crystal  symmetry  system  method  remark  result
(100) CaCoNiGe₂ surface  I4̄m2  5.9 Å film  DFT (r2SCAN)  doubtful  vacuum work function 3.99 eV
Ga3Al2AsNP3  C2221  -  DFT-PBEsol  -  enthalpy of mixing ΔH_mix from the I4̄m2 end members Ga₃Al₂N₂P₃ and Ga₃Al₂As₂P₃ -25.18 meV per atom
TbC₃O₆H₃  R3m  neutral Vac_O (3-fold site), 26-atom cell, from the pure elements  DFT (r2SCAN)  doubtful: it includes the strain energy of another functional's geometry  defect formation energy 5.19 eV
BiSbV₂O₈  Pnc2  -  hybrid DFT (HSE06)  -  average nearest-neighbor distance around Sb (CN = 8) 2.504 angstrom